Computed values

## zinc blende ZnS, -0.8% (110) biaxial strain
GW (G0W0@r2SCAN) results
calculated smallest direct gap: 3.609 eV
lab value: unstrained ZnS (zincblende, F-43m): band gap 3.68 eV (300 K)

## monoclinic MgCd2SbClI2 (No. 6)
PBEsol results
calculated smallest direct gap: 0.647 eV

## Cs2NaInI4 (P2/m), +3% biaxial strain in the (001) plane, other dimensions held
TASK results
calculated smallest direct gap: 4.571 eV

## trigonal Pb3Se2Te (No. 164)
HSE06 results
calculated smallest direct gap: 0.807 eV

## monoclinic SrSe2 (No. 15)
DD-r2SCANH+SOC results
calculated smallest direct gap: 1.707 eV

## monoclinic ScPO4 (No. 14)
DSH results
calculated smallest direct gap: 6.428 eV

## monoclinic CdBr3 (No. 5)
HSE06 results
remark: doubtful: it relaxed to a cell whose proportions differ from the given one's by over 8%
calculated smallest direct gap: 3.678 eV

## tetragonal BeIn2SiN4 (No. 121)
HSE06 results
calculated smallest direct gap: 2.527 eV
hole mass (harmonic mean over directions): 0.476 m_e